Computed values

Calculations on the reaction [Au(H₂O)₂]⁺ + C₂H₂N₃⁻ ⇌ [Au(C₂H₃N₃)(OH)] + H₂O in water (ligand, in any protonation state: 1,2,4-triazole) with ωB97M-V/SMD//B3LYP-D4 with no outer waters (remark: this method missed its lab check; the method's mean absolute error on like measurements is 8.1 log units) yield a log10 of the binding constant at 25 °C of 19.9 and a standard Gibbs energy of reaction at 25 °C of -113.4 kJ/mol.